DFT results

crystal, symmetry, case, method, result
Si2GeO6, "C2, monoclinic", -, PBE0@PBE, calculated band gap 7.47 eV
MoTiGe2Si2, "C2, monoclinic", "(100)-oriented surface, 4.2 Å slab", DFT-PBEsol, surface energy 1.54 J/m2